At the PBEsol level, the (001) surface of Ag3In [Pmmn] (10.2 Å film) shows a surface formation energy of 0.80 J m⁻².
According to HSEsol, the (010) surface of Sr2Ag2Ge [C2/c] (6.0 Å film) has an E_vac − EF of 2.84 eV.
At the MS-B86bl level, neutral Ti on the Nb site (Ti_Nb) in TiNbRu2 [P4/mmm] (supercell size: 32 atoms, reference: pure elements) (remark: doubtful: it includes the strain energy of another functional's geometry) shows a formation energy E_f of -1.23 eV.
According to PET-OMat-S (machine-learned potential), Pt7SnSb2 [I4/mmm] has a B0 of 162 GPa.
At the r2SCAN+rVV10 level, an In-on-Zn substitution (In_Zn) in ordered Cd0.5Zn0.5S [I-4m2] (substituted fraction x = 1/8) shows an energy of substitution of 1.33 eV.
According to HISS, the (100) surface of YZrAs [I4/mmm] (4.0 Å film) has an E_vac − EF of 3.55 eV.
According to r2SCAN, TaSnSe2(11-20) surface [P-6m2] (thickness t = 8.5 Å) has a surface formation energy of 0.84 J m⁻².
At the N12 level, Cu2CdIn2Se5(010) surface [Cm] (thickness t = 4.1 Å) shows a CBM depth below vacuum of 3.72 eV.
According to r2SCAN, SrLaAuSTe2 [Cmcm] has a unit cell dimension a of 4.414 Å, a unit cell dimension b of 14.66 Å and a c-axis length of 10.92 Å.
At the LDA level, neutral Ta on the Mo site (Ta_Mo) in TaMoS4 [P-6m2] (supercell size: 24 atoms, reference: pure elements) (remark: doubtful: it includes the strain energy of another functional's geometry) shows a formation energy E_f of -0.63 eV.
At the PBEsol level, Pb substituting for In in Ba3Pd7In2 [C2/m] (1 in 6) shows an energy of substitution of 0.63 eV.
According to PET-OMat-S (machine-learned potential), a Pb-on-Fe substitution (Pb_Fe) in alpha′-CoFe (substituted fraction x = 1/16) has an energy of substitution of 1.96 eV.